DFT results

When the (11-20) surface of InAlPSb (P3m1) (4.2 Å film) is calculated with PBEsol+D3(BJ) (remark: doubtful: it includes the strain energy of another functional's geometry), the γ_surf is 0.69 J m-2.
We ran hybrid DFT (HSE06) on neutral antisite selenium on the germanium sublattice (site 5 of 5) in Ge5Se3SnTe3 (Cm, monoclinic) (36-site supercell, all Δμ = 0 relative to the elemental phases) (remark: doubtful: it includes the strain energy of another functional's geometry) and found that its formation energy is 1.54 eV.
We ran DFT-PBEsol on the (100) B2CoLaRu surface (I-4m2, tetragonal) (9.4 Å thick layer) and found that its calculated band gap E_g is 0.00 eV.
We ran DFT-PBEsol on potassium substituting for barium in BaSe2Te (P4mm, tetragonal) (1 in every 8 substituted) and found that its substitution energy is 2.10 eV.
When C40 Ge2Ta is calculated with r²SCAN+SOC, the density of electronic states g(E) within roughly 0.4 eV on either side of the Fermi level is 0.303 states/eV per atom.
We ran DFT-PBEsol on scandium substituting for yttrium in β-O7Si2Y2 (C2/m, monoclinic) (1 in every 6 substituted) and found that its substitution energy is 0.41 eV.
We ran SevenNet-0 (machine-learned potential) on CoIn5 (I4/mcm, tetragonal) and found that its C44 is 7.98 GPa, its Poisson's ratio ν_H in the Hill approximation is 0.412, its polycrystalline longitudinal elastic wave velocity v_l is 3.197 km/s, its transverse sound velocity v_t of the polycrystalline aggregate is 1.235 km/s and its Debye temperature Θ_D from the average sound velocity is 147.8 K.
When Ti2Au2AlIn (Amm2) is calculated with WC (remark: doubtful: it includes the strain energy of another functional's geometry), the mixing energy relative to TiAuAl and TiAuIn in the P63/mmc structure is 22.32 meV atom⁻¹.
We ran DFT (r2SCAN) on phosphorus substituting for selenium (site 1 of 2) in Se2TeZn3 (P3m1, trigonal) (1 in every 8 substituted) and found that its substitution energy is 1.74 eV.
We ran DFT (r2SCAN) on the (010) BaIr2Sn2 surface (Fddd, orthorhombic) (11.5 Å thick layer) and found that its density of electronic states g(E) within roughly 0.2 eV on either side of the Fermi level is 0.468 states/eV per atom.
We ran DFT-PBEsol on Al2V2O7 (C2/c) and found that its bulk modulus K is 130 GPa.
We ran r²SCAN+SOC on W substituting for Ti (site 5 of 5) in Hf2ZrTi5N8 (R3m) (6.67% W) and found that its density of electronic states g(E) within roughly 0.4 eV on either side of the Fermi level is 0.379 states/eV per atom.
We ran DFT (r2SCAN) on antimony substituting for phosphorus in FeO5PZn (P-1, triclinic) (1 in every 4 substituted) (remark: doubtful) and found that its calculated largest gap near E_F is 1.258 eV.
When a neutral Fe vacancy in Mn2FeTaO6 (R3) (40-atom cell) is calculated with MS-B86bl, the total spin moment m_s of the cell is 16 μB and the largest local spin magnetic moment μ_spin is 4.469 μB.
When a nanosheet of BBiCaS4 (C2/m, monoclinic) (thickness of 2 layers) is calculated with r²SCAN+D3(BJ), the m_h* (harmonic average over directions) is 0.577 m_e.
When In5La9Ru4 (I4/mmm, tetragonal) is calculated with r²SCAN+SOC, the density of electronic states g(E) within roughly 0.4 eV on either side of the Fermi level is 0.691 states/eV per atom.
We ran hybrid DFT (HSE06) on the (100) surface of Fe2Pt2Ni5 (C2/m) (12.0 Å film) and found that its density of electronic states g(E) within roughly 0.2 eV on either side of the Fermi level is 0.301 states/eV per atom, its spin polarization ratio near the Fermi energy is -22.33 % and its largest local spin magnetic moment μ_spin is 3.300 μB.
We ran MACE-MPA-0 (machine-learned potential) on Cs2PbZn2S4 (C2/m) and found that its bulk modulus K is 26 GPa.
When the (110) GaMnRuTa surface (F-43m, cubic) (8.5 Å thick layer) is calculated with DFT (r2SCAN), the magnetic moment is 0.46 μB/atom.
We ran hybrid DFT (HSE06) on the (110) Cu2Ge3O8 surface (C2/m, monoclinic) (9.7 Å thick layer) (remark: not the ground state; doubtful: two programs disagree under PBEsol) and found that its magnetic moment is 0.15 μB/atom.
We ran AM05 on a neutral vacant arsenic site (next to 4 In) in ordered In0.4Al0.6P0.2As0.8 (R3m, rhombohedral) (40-site supercell, all Δμ = 0 relative to the elemental phases) (remark: doubtful: it includes the strain energy of another functional's geometry) and found that its formation energy is 2.08 eV.
When vanadium substituting for titanium in A15 PtTi3 (1 in every 24 substituted) is calculated with DFT (r2SCAN), the substitution energy is 0.16 eV.
When ordered Zn0.5Cd2.5BPO7 (P1, triclinic) is calculated with SevenNet-l3i5 (machine-learned potential), the heat of formation is -1.80 eV per atom.
We ran PBEsol+D3(BJ) on the (10-10) SrTe surface (P63/mmc, hexagonal) (8.0 Å thick layer) and found that its ionization energy is 5.01 eV.